Calculated properties

Li4Ba3Bi4 [C2/m]; r²SCAN; a: 9.373 angstrom; unit-cell edge length b: 16.82 angstrom; lattice constant c: 5.109 angstrom
spinel CdIn2O4, Mo at the In position, 1 in 8; r²SCAN; a: 9.190 angstrom; average bond length at the dopant site (6 nearest neighbors): 2.122 angstrom; per-atom volume change ΔV/V_0: -0.358 %